Calculated properties

When As2 Au3 K3 (R-3m, rhombohedral) is calculated with HSE, the average volume per atom is 28.5 Å3/atom.
We ran HSE on Ta substituting for Ga in zinc-blende GaAs (F-43m) (1 in 16) and found that its calculated occupied-unoccupied gap is 0.878 eV, its total magnetic moment per cell is 2 μB and its maximum local spin moment is 1.204 μB.
We ran r²SCAN on In incorporated on the Al sublattice (site 1 of 2) in Al3 Pu1 (R-3m, rhombohedral) (3.7% In doping) (remark: not the ground state) and found that its DOS near EF (about ±0.4 eV) is 0.790 states/eV per atom, its spin polarisation of the electronic states near the Fermi level is 49.92 %, its total magnetic moment per cell is 48.09 μB and its maximum local spin moment is 4.831 μB.
We ran HSE on Zr substituting for Sc in a sheet of ScOBr (1 in 8) (remark: doubtful) and found that its EA is 3.16 eV.
When a neutral Ni vacancy in Y2RuNi (Fm-3m) (32-atom cell) is calculated with GGA-PBEsol, the DOS near EF (about ±0.4 eV) is 0.558 states/eV per atom.
When the (101) face of B2 Ba1 Rh2 (I4/mmm, tetragonal) (film thickness 3.7 Å) is calculated with GGA-PBEsol (remark: doubtful), the DOS near EF (about ±0.2 eV) is 0.644 states/eV per atom.
When a neutral Au self-interstitial in Au6 In1 Mg1 (P-6m2, hexagonal) (supercell size: 24 atoms, reference: pure elements) is calculated with HSE (remark: doubtful: it includes the strain energy of another functional's geometry), the defect formation enthalpy ΔHf is 2.18 eV.
When the (100) face of Hf1 P2 Sc2 (P4/mbm, tetragonal) (film thickness 13.8 Å) is calculated with HSE, the WF is 3.91 eV.
When a neutral interstitial F atom in ordered Ga0.75Al0.25Sb (P-4m2, tetragonal) (supercell size: 32 atoms, reference: pure elements) is calculated with GGA-PBEsol (remark: doubtful), the defect formation enthalpy ΔHf is -2.34 eV.
We ran r²SCAN on Fe6 Pd1 Pt1 (P4/mmm, tetragonal) and found that its calculated band gap Eg is 0.00 eV.
We ran r²SCAN on Ba2 O13 Ti6 (C2/m, monoclinic) and found that its DOS near EF (about ±0.4 eV) is 0.303 states/eV per atom.
We ran SG4 on a slab cut parallel to the (001) plane of As2 Ca2 Pt1 (film thickness ~10 Å, plane indexed on the ordered lattice, Bi replacing the outermost As atoms) and found that its DOS near EF (about ±0.2 eV) is 0.454 states/eV per atom.
When the (010) face of Al1 In2 (Fddd, orthorhombic) (film thickness 9.7 Å) is calculated with r2SCAN+rVV10, the WF is 4.12 eV.
When Cs1 Cu2 Se6 Ti2 Tl1 (Pm, monoclinic) is calculated with BEEF-vdW, the photon energy at which the absorption coefficient reaches 10 μm⁻¹ is 1.141 eV, the reflectivity at 589 nm is 37.04 %, the n at 589 nm is 3.058, the extinction coefficient at 589 nm is 1.721, the n at 193 nm is 1.528 and the extinction coefficient at 193 nm is 1.433.
When La incorporated on the Sr sublattice in Sb2 Sr1 (P21/m, monoclinic) (1 out of 8) is calculated with r2SCAN-L, the DOS near EF (about ±0.4 eV) is 0.324 states/eV per atom.
We ran HSE on the (001) face of C3 Nb2 Ti2 (C2/m, monoclinic) (film thickness 10.5 Å) and found that its WF is 3.28 eV.
We ran GGA-PBEsol on Ru6 Ta1 Ti1 (P4/mmm, tetragonal) and found that its DOS near EF (about ±0.4 eV) is 1.144 states/eV per atom.
When Mo1 O4 Sr1 (Cmcm, orthorhombic) is calculated with HSE, the calculated band gap Eg is 5.64 eV.
When the (110) face of Al3 Cu2 Sr4 (C2/m, monoclinic) (film thickness 11.7 Å) is calculated with r2SCAN+SOC (remark: doubtful: it includes the strain energy of another functional's geometry), the surface energy σ is 0.77 J m⁻².
When Mg3 O7 Zn4 (R3, rhombohedral) is calculated with HSE, the calculated largest energy gap near the Fermi level is 3.484 eV and the calculated occupied-unoccupied gap is 3.484 eV.
We ran MS0 on Ca2GaBi4 (I4/mmm) (remark: doubtful) and found that its DOS near EF (about ±0.4 eV) is 0.414 states/eV per atom.
When the (0001) face of Co (P6/mmm, hexagonal) (film thickness 10.4 Å) is calculated with HSE, the calculated band gap Eg is 0.00 eV. Measurements on bulk Co (phase not stated) find a band gap of 0 eV (a metal, no gap).
We ran vdW-DF3-opt1 on the (101) face of Cu2 Se4 Si1 (I-42m, tetragonal) (film thickness 14.2 Å) and found that its DOS near EF (about ±0.2 eV) is 0.732 states/eV per atom.
When a neutral Ti antisite on the Mo site in Au1 Mo1 Ti2 (P4/mmm, tetragonal) (supercell size: 32 atoms, reference: pure elements) is calculated with HSE (remark: doubtful: it includes the strain energy of another functional's geometry), the defect formation enthalpy ΔHf is 0.65 eV.
We ran HSEsol on the (100) surface of In2Al3P5 (C2) (8.9 Å film) and found that its ionization potential is 5.05 eV.
We ran LDA on the (11-20) face of B4 Ca1 Nb1 (P6/mmm, hexagonal) (film thickness 7.7 Å) (remark: doubtful: it includes the strain energy of another functional's geometry) and found that its surface energy σ is 3.08 J m⁻².
When the (010) face of Co1 Nb1 (Pnma, orthorhombic) (film thickness 7.9 Å) is calculated with mBEEF (remark: doubtful: it includes the strain energy of another functional's geometry), the surface energy σ is 2.62 J m⁻².
We ran r²SCAN on Ga incorporated on the Al sublattice in Al1 Fe2 Mn1 (I4/mmm, tetragonal) (1 out of 8) (remark: doubtful: it includes the strain energy of another functional's geometry) and found that its energy of substitution is 2.14 eV.
When Co3Ni (P63/mmc) is calculated with LDA, the net spin moment is 1.34 Bohr magnetons per atom.
When the (100) face of C4 Ta2 Ti1 W1 (I-4m2, tetragonal) (film thickness 6.6 Å) is calculated with r2SCAN+SOC, the WF is 3.57 eV.
We ran BLYP+D3(BJ) on a neutral interstitial Li atom in Ge1 O6 Si1 Sn1 (P312, trigonal) (supercell size: 27 atoms, reference: pure elements) (remark: doubtful: it includes the strain energy of another functional's geometry) and found that its defect formation enthalpy ΔHf is -0.94 eV.
We ran v2-sregTM on the (10-10) surface of Ta2Ni3Al (P63/mmc) (12.6 Å film) and found that its DOS near EF (about ±0.2 eV) is 1.301 states/eV per atom.